Computed values

LiBeAs (P4/nmm); r2SCAN; net magnetic moment μ 0.00 μ_B/atom
MgRh2Sn (Fm-3m); r2SCAN; crystal density 9.34 g/cc; ΔE vs. competing phases -48 meV atom⁻¹; cohesive energy Ec 4.63 eV atom⁻¹; electronic density of states at the Fermi level N(EF) 0.40 per eV per atom
LaBi3Ni4O12 (P1); r2SCAN+DMFT at 600 K; relative spectral weight of the magnetic ions at the poorer edge of that gap 5 %
Fe3Al2Ge (P-3m1); r2SCAN with spin-orbit coupling, self-consistent; self-consistent r2SCAN magnetocrystalline anisotropy constant K 1.75 MJ/m³; self-consistent r2SCAN magnetic anisotropy energy per magnetic atom 0.267 meV
YZrFe4 (F-43m); r2SCAN; crystal density 7.09 g/cc; ΔE vs. competing phases 36 meV atom⁻¹; cohesive energy Ec 4.82 eV atom⁻¹; electronic density of states at the Fermi level N(EF) 0.30 per eV per atom
beta-Cu(H2PO2)2; r2SCAN+rVV10; bulk modulus K 23 GPa
MgMo2O4 (Fd-3m); r2SCANh; maximum atomic magnetic moment μ_max 1.58 μB; spontaneous magnetization 0.00 T
PrRuGe (P4/nmm), (001)-oriented surface; r2SCAN; electron work function 2.37 eV